Simulation summary

Within PET-OMat-S (machine-learned potential), Ge(Al) (site 1 of 3) in intermetallic TaRh₄Al₅ [P4/mmm] (1 in 20) is found to have a substitution energy of 1.7 eV. Within r²SCAN, intermetallic Sc₃Cu₂Al (101) [P4/mmm] (9.2 Å film) is found to have a surface energy γ of 1.7 J/m^2. intermetallic Fe₂CoNi₃ [P-3m1] was studied in r²SCAN, where its magnetic moment per atom equals 1.6 μB/atom. Within DFT-LDA, ordered NbWS₂.₅Te₁.₅ [P3m1] is found to have a DOS within ~0.4 eV of E_F of 0.491 states/eV per atom.